Simulation summary

AM05 gives a S1 Sc1 Se1(100) slab (space group P-1) (3.7 Å thick) (remark: doubtful: it includes the strain energy of another functional's geometry) a surface energy of 0.6 J/m2.
r2SCAN gives bromine replacing iodine (Br_I) (2-fold site) in Cd3 Cl1 I2 Sb1 (space group Pm) (site fraction 1/8) a calculated widest gap in the density of states around E_F of 1.024 eV and a calculated energy of the lowest unoccupied state relative to the highest occupied state of 1.024 eV.
LDA gives lead replacing gallium (Pb_Ga) (site 1 of 3) in Al4 As1 Ga3 P6 (space group Cm) (site fraction 1/9) (remark: doubtful: it includes the strain energy of another functional's geometry) a substitution energy E_sub of 2.2 eV.
SevenNet-0 (machine-learned potential) predicts that a Cr1 N4 Ti2 Zr1(11-20) slab (space group R3m) (6.1 Å thick) has a surface energy of 1.7 J/m2.
HSEsol gives Cr5 V4 (space group I4/mmm) a calculated bandgap energy of 0.0 eV.
r2SCAN-L predicts that neutral hafnium on the bismuth site (Hf_Bi) in Bi1 Cu1 Hf1 S4 (space group Imma) (28-atom supercell, elemental reference states) (remark: doubtful: it includes the strain energy of another functional's geometry) has an energy of formation of -3.4 eV.
r2SCAN+SOC predicts that Hf2WTiC4 (space group R3m) has a mean density of states in a window of roughly ±0.4 eV centred on E_F of 0.234 states/eV per atom.
SevenNet-0 (machine-learned potential) predicts that a neutral lanthanum vacancy (V_La) in Ge2 La1 Mg1 Pt1 (space group I-4m2) (25-atom supercell, elemental reference states) has an energy of formation of 3.4 eV.
r2SCAN gives neutral zinc on the tin site (Zn_Sn) in Cu2 O4 Sn1 Zn1 (space group C2/m) (32-atom host supercell) a calculated energy of the lowest unoccupied state relative to the highest occupied state of 0.000 eV.
PET-OMat-S (machine-learned potential) gives TiCo2Al (space group Imm2) a mean atomic volume of 13 A^3/atom.
HSE06 gives a Ga4 O8 Si1(001) slab (space group C2/m) (7.5 Å thick) an IP of 7.7 eV.
r2SCAN predicts that gallium replacing silicon (Ga_Si) in Fe5 Si1 (space group Cmmm) (site fraction 1/6) has a mean density of states in a window of roughly ±0.4 eV centred on E_F of 0.611 states/eV per atom, a DOS spin polarization near E_F of -22.20 %, a total magnetization of the cell of 69.52 Bohr magnetons and a maximum atom-resolved spin moment of 2.555 Bohr magnetons.